crystal  space group  functional  result
HfMoN$_{2}$  P6$_{3}$/mmc  HSE06 hybrid DFT  cell volume per atom 10.9 Å^3/atom
Rb$_{2}$USi$_{4}$O$_{12}$  P$\bar{1}$  r2SCAN+rVV10  formation energy -3.03 eV per atom